hexagonal Al3PtCa2 (P6_3/mmc), neutral Ca vacancy defect, relative to the pure elements, supercell of 36 atoms
functional: MS-PBEl
remark: doubtful: it includes the strain energy of another functional's geometry
formation energy: 1.8 eV

V5Ru6Si (Cmmm), neutral V vacancy (next to 8 Ru and 6 V), 36-atom cell, from the pure elements
functional: r2SCAN+SOC
formation energy: 1.3 eV

cubic Cu4PdSb (F-43m), neutral Cu vacancy defect, relative to the pure elements, supercell of 24 atoms
functional: GGA-PBEsol
formation energy: 0.7 eV

LaIrZn (Pnma), neutral La vacancy, 24-atom cell, from the pure elements
functional: SevenNet-l3i5 (machine-learned potential)
formation energy: 3.1 eV